First-principles data

With AM05, we obtain for rhombohedral MgCd2InPd6Si2 (No. 160) (remark: doubtful: it includes the strain energy of another functional's geometry) a mixing enthalpy with respect to R3m MgCdPd3Si and R3m CdInPd3Si of -0.090 meV/atom.